crystal & symmetry & system & theory & remark & proportion of the vibrational mode's kinetic energy localised on the nitrogen of the defect & proportion of the vibrational mode's kinetic energy localised on the oxygen of the defect & angle between ⟨111⟩ and the displacement of the defect N atom [deg] \\
\hline
zinc-blende GaP & No. 216 & N incorporated on the P sublattice complexed with O incorporated on the P sublattice, charge -1, C1 symmetry, local vibrational mode: the 4th highest of 5 & DFT-r2SCAN & the cell may be too small & 0.83 & 0.05 & 17 \\